First-principles data

Within HSE06 on r²SCAN+rVV10 geometries, monoclinic (P21/c) ZrO2 with Ga on 12.5% of the cation sites and F on 6.25% of the anion sites (stress-free, one quasi-random Zr28Ga4O60F4 cell) (remark: not checked against measurements) is found to have a computed band gap (counting any defect levels) of 5.35 eV.
the perovskite phase of LaScO3 ((111) film at -2% biaxial strain, space group P21/c) was studied in DD-PBE0 on r²SCAN+rVV10 geometries (remark: not checked against measurements), where its computed band gap equals 6.03 eV.
wurtzite Ga0.75Sc0.25N containing 2.08 at.% lutetium relative to total cations (stress-free, one quasi-random Ga35Sc12LuN48 cell) was studied in HSE (remark: this method missed its lab check), where its computed band gap (counting any defect levels) equals 3.60 eV.
Within r²SCAN+rVV10, Sc+Ta co-substituted Hf0.5Zr0.5O2 with the tetragonal P42/nmc structure (cation-site fractions: 12.5% Sc, 12.5% Ta) (stress-free, one quasi-random Hf12Zr12Sc4Ta4O64 cell) (remark: not checked against measurements) is found to have a computed band gap (counting any defect levels) of 4.40 eV.